VSn (I4/mmm); HSE06 (remark: doubtful: it includes the strain energy of another functional's geometry); formation enthalpy: -0.08 eV per atom
RhRuSrP₂ (I4̄m2, no. 119); HSE06; formation enthalpy: -1.13 eV per atom
Hg₃Se₂Te (P3m1, no. 156); PET-OMat-S (machine-learned potential); formation enthalpy: -0.17 eV per atom
In2NiCu (P4/mmm); rMS-RPBEl; formation enthalpy: -0.01 eV per atom
RuPdInGa (Pmmm); PBEsol; formation enthalpy: -0.33 eV per atom
PbRbCsBrI₃ (Imm2, no. 44); PET-MAD-S 1.6 (machine-learned potential); formation enthalpy: -1.53 eV per atom
Mg2LaInSi (I4mm); SCAN (remark: doubtful: it includes the strain energy of another functional's geometry); formation enthalpy: -0.48 eV per atom
TaCu₃S₄ (P4̄3m, no. 215); SevenNet-l3i5 (machine-learned potential); formation enthalpy: -0.52 eV per atom
La2OSeF2 (R-3m); r2SCAN+rVV10; formation enthalpy: -3.80 eV per atom
PdSnPt₂Se₈ (P1̄, no. 2); rev-vdW-DF2; formation enthalpy: -0.34 eV per atom
Al₃GaAs₃Sb (R3m, no. 160); r2SCAN; formation enthalpy: -0.47 eV per atom
Sn₂Si₅Ge (Pm, no. 6); RPA@r2SCAN; formation enthalpy: 0.12 eV per atom
GaRh₃ (Pm3̄m, no. 221); r2SCAN; formation enthalpy: -0.28 eV per atom
Sr2Ir3Rh (R-3m); vdW-DF-cx; formation enthalpy: -0.30 eV per atom
Co₂Gd₂Si₃Ge₃ (C2, no. 5); HSE06; formation enthalpy: -0.48 eV per atom
Sc2MoAl3 (R-3m); HSE06 (remark: doubtful: it includes the strain energy of another functional's geometry); formation enthalpy: -0.48 eV per atom
In₂SbP (Cm, no. 8); r2SCAN+D4+SOC (remark: doubtful: it includes the strain energy of another functional's geometry); formation enthalpy: -0.23 eV per atom
ZnNb2B6 (P6/mmm); HSE06; formation enthalpy: -0.44 eV per atom
Ag2GaAlS4 (I-4); HSE06 (remark: doubtful: it includes the strain energy of another functional's geometry); formation enthalpy: -0.76 eV per atom
YAl₂ (I4/mmm, no. 139); PBEsol; formation enthalpy: -0.27 eV per atom [observed: YAl2 (Fd-3m): formation enthalpy -151 kJ/mol (298 K)]
RhScLa (P4/nmm, no. 129); rSCAN; formation enthalpy: -0.68 eV per atom
CuPdRuNb (Pmmm, no. 47); HSE06; formation enthalpy: -0.29 eV per atom
HfLuGe₄ (Pm, no. 6); mBEEF; formation enthalpy: -0.53 eV per atom
SrCaBr2 (R-3m); HSE06; formation enthalpy: -1.55 eV per atom
SnAgSeF (P4/nmm, no. 129); SevenNet-0 (machine-learned potential); formation enthalpy: -0.93 eV per atom
HfTi2 (P-6m2); MACE-MPA-0 (machine-learned potential); formation enthalpy: 0.09 eV per atom
TiAuZnAl (Pmmm); MS-B86bl (remark: doubtful: it includes the strain energy of another functional's geometry); formation enthalpy: -0.46 eV per atom
BeK₂Cs₂As₂ (R3̄m, no. 166); r2SCAN; formation enthalpy: -0.55 eV per atom
PdCuSi2 (P4/mmm); MACE-MPA-0 (machine-learned potential); formation enthalpy: -0.02 eV per atom
Sn₂PtTi₆ (P6̄2m, no. 189); BEEF-vdW; formation enthalpy: -0.38 eV per atom
Fe₄V₃NbSb₄ (P4̄3m, no. 215); PBEsol; formation enthalpy: -0.29 eV per atom
Ba2AuN (R-3m); MACE-MPA-0 (machine-learned potential); formation enthalpy: -0.53 eV per atom